Formula  Symmetry  Method  Remark  Result  measured
tetragonal RbSrSb  P4/nmm, No. 129  PET-OMat-S (machine-learned potential)  -  Hill-averaged shear modulus GH 6.92 GPa; Hill-averaged Young's modulus 18.05 GPa; single-crystal elastic constant C11 28.86 GPa; single-crystal elastic constant C12 4.02 GPa; single-crystal elastic constant C13 11.41 GPa; single-crystal elastic constant C33 26.92 GPa  -
rhombohedral ordered HgS0.2Se0.8  R3m, No. 160  PET-OMAD-S (machine-learned potential)  -  Hill-averaged shear modulus GH 13.56 GPa; Hill-averaged Young's modulus 37.38 GPa; single-crystal elastic constant C11 75.11 GPa; single-crystal elastic constant C12 41.34 GPa; single-crystal elastic constant C13 36.32 GPa; single-crystal elastic constant C33 80.42 GPa  -
orthorhombic Au2GeSSe2  Cmc21, No. 36  PET-OMat-S (machine-learned potential)  doubtful: it relaxed to a cell whose proportions differ from the given one's by over 8%  Hill-averaged shear modulus GH 4.58 GPa; Hill-averaged Young's modulus 10.97 GPa; VRH Poisson's ratio 0.199; longitudinal wave velocity of the polycrystalline aggregate 1.441 km s⁻¹; vt (polycrystal) 0.883 km s⁻¹; θD from elastic constants 92.43 K  -
Co2AlSi3  Pn-3m  PET-OMAD-S (machine-learned potential)  -  Hill-averaged shear modulus GH 80.82 GPa; Hill-averaged Young's modulus 207.1 GPa; largest normal-mode wavenumber at the simulation cell's Brillouin-zone center 396.9 1/cm; mixing enthalpy with respect to Fm-3m CoSi2 and Fm-3m CoAl2 -29.34 meV/atom; VRH Poisson's ratio 0.281; longitudinal wave velocity of the polycrystalline aggregate 7.349 km s⁻¹  -
Zn4SeS3Cl4  P1  DFT (PBEsol)  -  Hill-averaged shear modulus GH 13.72 GPa; Hill-averaged Young's modulus 33.03 GPa; VRH Poisson's ratio 0.204; longitudinal wave velocity of the polycrystalline aggregate 3.213 km s⁻¹; vt (polycrystal) 1.960 km s⁻¹  -
orthorhombic InGaAlAs3  C2221, No. 20  MACE-MPA-0 (machine-learned potential)  -  Hill-averaged shear modulus GH 27.20 GPa; Hill-averaged Young's modulus 71.22 GPa; VRH Poisson's ratio 0.309; Vickers hardness (empirical model) 4.107 GPa; longitudinal wave velocity of the polycrystalline aggregate 4.556 km s⁻¹; vt (polycrystal) 2.394 km s⁻¹  -
orthorhombic AuAlS2  Ibam, No. 72  PET-OMat-S+D3(BJ) (machine-learned potential)  -  Hill-averaged shear modulus GH 16.92 GPa; Hill-averaged Young's modulus 43.14 GPa; ΔE (vs. R-3m phase) 61.34 meV/atom; VRH Poisson's ratio 0.275  -
monoclinic NbTa2W3  P2/m, No. 10  MACE-MPA-0 (machine-learned potential)  -  Hill-averaged shear modulus GH 92.97 GPa; Hill-averaged Young's modulus 252.1 GPa; VRH Poisson's ratio 0.356; longitudinal wave velocity of the polycrystalline aggregate 5.035 km s⁻¹; vt (polycrystal) 2.382 km s⁻¹; θD from elastic constants 310.4 K  -
rhombohedral ordered Sn0.1Ge0.1Si0.8  R3m, No. 160  PET-MAD-S 1.6 (machine-learned potential)  -  Hill-averaged shear modulus GH 47.30 GPa; Hill-averaged Young's modulus 118.2 GPa; single-crystal elastic constant C11 146.7 GPa; single-crystal elastic constant C12 47.15 GPa; single-crystal elastic constant C13 38.75 GPa; single-crystal elastic constant C33 164.2 GPa  -
tetragonal YInN2  I-42d, No. 122  MACE-MPA-0 (machine-learned potential)  -  Hill-averaged shear modulus GH 30.74 GPa; Hill-averaged Young's modulus 83.76 GPa; single-crystal elastic constant C11 123.6 GPa; single-crystal elastic constant C12 85.06 GPa; single-crystal elastic constant C13 92.68 GPa; single-crystal elastic constant C33 124.5 GPa  -
tetragonal Hf3LiAl2  P4/mmm, No. 123  PET-MAD-S 1.6 (machine-learned potential)  -  Hill-averaged shear modulus GH 45.71 GPa; Hill-averaged Young's modulus 119.5 GPa; single-crystal elastic constant C11 166.2 GPa; single-crystal elastic constant C12 60.42 GPa; single-crystal elastic constant C13 84.56 GPa; single-crystal elastic constant C33 136.5 GPa  -
Sc3AlN  Pm-3m  PET-OMAD-S (machine-learned potential)  -  Hill-averaged shear modulus GH 83.62 GPa; Hill-averaged Young's modulus 199.4 GPa; single-crystal elastic constant C11 218.2 GPa; single-crystal elastic constant C12 52.95 GPa; single-crystal elastic constant C44 84.29 GPa; VRH Poisson's ratio 0.192  Young's modulus 249 GPa (cubic)
CuAu-ordered copper indium telluride  P-4m2, No. 115  r2SCAN meta-GGA  -  Hill-averaged shear modulus GH 21.58 GPa; Hill-averaged Young's modulus 56.50 GPa; single-crystal elastic constant C11 82.99 GPa; single-crystal elastic constant C12 24.35 GPa; single-crystal elastic constant C13 40.21 GPa  CuInTe2 (chalcopyrite, I-42d): Young's modulus 64 GPa (ultrasound)
tetragonal Ag2CuTaTe4  P-42m, No. 111  SevenNet-l3i5 (machine-learned potential)  -  Hill-averaged shear modulus GH 8.32 GPa; Hill-averaged Young's modulus 21.14 GPa; single-crystal elastic constant C11 24.02 GPa; single-crystal elastic constant C12 9.90 GPa; single-crystal elastic constant C13 10.03 GPa; single-crystal elastic constant C33 30.51 GPa  -
tetragonal KMg2GaO4  I-42m, No. 121  MACE-MPA-0 (machine-learned potential)  -  Hill-averaged shear modulus GH 37.86 GPa; Hill-averaged Young's modulus 98.59 GPa; single-crystal elastic constant C11 177.0 GPa; single-crystal elastic constant C12 70.30 GPa; single-crystal elastic constant C13 71.67 GPa; single-crystal elastic constant C33 71.39 GPa  -
tetragonal NbCu3  P4/mmm, No. 123  PET-OMAD-S (machine-learned potential)  -  Hill-averaged shear modulus GH 53.26 GPa; Hill-averaged Young's modulus 142.9 GPa; single-crystal elastic constant C11 208.3 GPa; single-crystal elastic constant C12 116.1 GPa; single-crystal elastic constant C13 130.5 GPa; single-crystal elastic constant C33 183.8 GPa  -
SrGaB2O6  R-3  MACE-MPA-0 (machine-learned potential)  -  Hill-averaged shear modulus GH 35.13 GPa; Hill-averaged Young's modulus 94.71 GPa; single-crystal elastic constant C11 186.4 GPa; single-crystal elastic constant C12 83.97 GPa; single-crystal elastic constant C13 72.16 GPa; single-crystal elastic constant C33 126.1 GPa  -
hexagonal V4InC2Sb  P-6m2, No. 187  SevenNet-0 (machine-learned potential)  -  Hill-averaged shear modulus GH 46.83 GPa; Hill-averaged Young's modulus 127.4 GPa; single-crystal elastic constant C11 217.9 GPa; single-crystal elastic constant C12 135.7 GPa; single-crystal elastic constant C13 108.7 GPa; single-crystal elastic constant C33 225.5 GPa  -
TaAlC2  P4/mmm  SevenNet-0 (machine-learned potential)  -  Hill-averaged shear modulus GH 133.3 GPa; Hill-averaged Young's modulus 332.8 GPa; single-crystal elastic constant C11 363.7 GPa; single-crystal elastic constant C12 130.1 GPa; single-crystal elastic constant C13 133.3 GPa; single-crystal elastic constant C33 479.6 GPa  -
cubic aluminum niobate  F-43m, No. 216  MACE-MPA-0 (machine-learned potential)  -  Hill-averaged shear modulus GH 17.30 GPa; Hill-averaged Young's modulus 48.46 GPa; single-crystal elastic constant C11 96.08 GPa; single-crystal elastic constant C12 73.60 GPa; single-crystal elastic constant C44 23.10 GPa; VRH Poisson's ratio 0.400  -
cubic Y3InO  Pm-3m, No. 221  MACE-MPA-0 (machine-learned potential)  -  Hill-averaged shear modulus GH 46.38 GPa; Hill-averaged Young's modulus 114.2 GPa; single-crystal elastic constant C11 127.0 GPa; single-crystal elastic constant C12 42.62 GPa; single-crystal elastic constant C44 49.43 GPa; VRH Poisson's ratio 0.231  -
trigonal LiLuTe2  P3m1, No. 156  PET-OMat-S (machine-learned potential)  -  Hill-averaged shear modulus GH 8.86 GPa; Hill-averaged Young's modulus 24.19 GPa; single-crystal elastic constant C11 59.11 GPa; single-crystal elastic constant C12 18.04 GPa; single-crystal elastic constant C13 17.00 GPa; single-crystal elastic constant C33 47.41 GPa  -
cubic Ra2YPO6  Fm-3m, No. 225  BEEF-vdW  -  Hill-averaged shear modulus GH 84.00 GPa; Hill-averaged Young's modulus 210.5 GPa; VRH Poisson's ratio 0.253; longitudinal wave velocity of the polycrystalline aggregate 5.628 km s⁻¹; vt (polycrystal) 3.237 km s⁻¹  -
Zn4Hg2Se4TeS  Cm  DFT (PBEsol)  -  Hill-averaged shear modulus GH 21.16 GPa; Hill-averaged Young's modulus 56.39 GPa; VRH Poisson's ratio 0.332; longitudinal wave velocity of the polycrystalline aggregate 3.634 km s⁻¹; vt (polycrystal) 1.821 km s⁻¹; θD from elastic constants 208.9 K  -
HfZrGa  P4/nmm  MACE-MPA-0 (machine-learned potential)  -  Hill-averaged shear modulus GH 32.17 GPa; Hill-averaged Young's modulus 86.03 GPa; single-crystal elastic constant C11 110.2 GPa; single-crystal elastic constant C12 93.75 GPa; single-crystal elastic constant C13 55.47 GPa; single-crystal elastic constant C33 164.0 GPa  -
rhombohedral MgZn3S2Te2  R3m, No. 160  PET-OMAD-S (machine-learned potential)  -  Hill-averaged shear modulus GH 23.09 GPa; Hill-averaged Young's modulus 60.77 GPa; single-crystal elastic constant C11 92.14 GPa; single-crystal elastic constant C12 39.46 GPa; single-crystal elastic constant C13 33.79 GPa; single-crystal elastic constant C33 96.10 GPa  -
tetragonal In4NPAs2  I-4, No. 82  DFT (PBEsol)  -  Hill-averaged shear modulus GH 30.66 GPa; Hill-averaged Young's modulus 80.55 GPa; single-crystal elastic constant C11 100.2 GPa; single-crystal elastic constant C12 58.55 GPa; single-crystal elastic constant C13 58.77 GPa; single-crystal elastic constant C33 96.01 GPa  -
trigonal Ta2CO  P3m1, No. 156  MACE-MPA-0 (machine-learned potential)  -  Hill-averaged shear modulus GH 32.44 GPa; Hill-averaged Young's modulus 92.38 GPa; single-crystal elastic constant C11 238.0 GPa; single-crystal elastic constant C12 157.3 GPa; single-crystal elastic constant C13 198.7 GPa; single-crystal elastic constant C33 278.4 GPa  -
tetragonal Cs2Na2SeIBr  I4mm, No. 107  MACE-MPA-0 (machine-learned potential)  -  Hill-averaged shear modulus GH 4.12 GPa; Hill-averaged Young's modulus 10.57 GPa; single-crystal elastic constant C11 27.55 GPa; single-crystal elastic constant C12 6.53 GPa; single-crystal elastic constant C13 4.80 GPa; single-crystal elastic constant C33 5.91 GPa  -
monoclinic InPS2Se2  C2, No. 5  PET-OMAD-S+D3(BJ) (machine-learned potential)  -  Hill-averaged shear modulus GH 13.51 GPa; Hill-averaged Young's modulus 35.03 GPa; VRH Poisson's ratio 0.296; longitudinal wave velocity of the polycrystalline aggregate 3.290 km s⁻¹; vt (polycrystal) 1.770 km s⁻¹; θD from elastic constants 205.1 K  -
monoclinic Ba3SrSi2S8  C2, No. 5  DFT (PBEsol)  -  Hill-averaged shear modulus GH 16.75 GPa; Hill-averaged Young's modulus 43.35 GPa; VRH Poisson's ratio 0.294; longitudinal wave velocity of the polycrystalline aggregate 3.987 km s⁻¹; vt (polycrystal) 2.152 km s⁻¹  -
monoclinic ordered SnS0.5Se1.5  C2/m, No. 12  PET-MAD-S 1.6+D3(BJ) (machine-learned potential)  -  Hill-averaged shear modulus GH 18.67 GPa; Hill-averaged Young's modulus 47.36 GPa; VRH Poisson's ratio 0.268  -